Simulation summary

According to SCAN, Ca4BiAsO in No. 63 has a hole effective mass (harmonic mean over directions) of 0.253 m0.
According to r²SCAN, the point defect B_i[0] in MgPd14In in No. 123 (32-atom cell, from the pure elements) has a formation enthalpy of -0.61 eV.
At the LDA level, a (10-10) slab of Sr6SiSn2 in No. 189 (14.9 Å film) (remark: doubtful: it includes the strain energy of another functional's geometry) shows a γ_surf of 0.84 J/m^2.
At the GGA-PBEsol level, In2Au2Sn in P-3m1 shows a cell volume per atom of 23.2 Å^3/atom.
At the HSE06+D3 level, SnZrBr6 in No. 12 shows a cell volume per atom of 34.6 Å^3/atom.
At the r²SCAN level, Cs2SCl4Br2 in No. 139 shows a hole effective mass (harmonic mean over directions) of 1.994 m0.
At the r²SCAN level, a neutral Y vacancy (site 2 of 3) in Y6ScGaN8 in R-3m (48-atom cell) (remark: doubtful: the moment doesn't fit the electron count, so bands are partly filled on this k-mesh) shows a total spin magnetic moment of the cell of 2.28 μ_B and a maximum local spin moment of 0.313 μ_B.
At the SevenNet-0 (machine-learned potential) level, HfIrCoAl in No. 119 shows an incompressibility of 189 GPa.